First-principles data

Within PBE, Mg6O4SeS [P-3m1, no. 164] (superlattice, 2/2 stacking) is found to have a density of states within about 0.4 eV of the Fermi level of 0.044 states/eV per atom.
TiCrN2 [P4/mmm, no. 123] (superlattice, 1/1 stacking) was studied in PBE, where its density of states within about 0.4 eV of the Fermi level equals 0.411 states/eV per atom, its spin polarisation near the Fermi level equals 4.71 % and its largest spin moment on one atom equals 2.356 μB.
CoPtNi [P3m1, no. 156] was studied in PBEsol, where its density of states within about 0.4 eV of the Fermi level equals 1.181 states/eV per atom, its spin polarisation near the Fermi level equals -63.13 % and its largest spin moment on one atom equals 1.800 μB.
WGeSi [Cmcm, no. 63] was studied in LDA, where its density of states within about 0.4 eV of the Fermi level equals 0.192 states/eV per atom.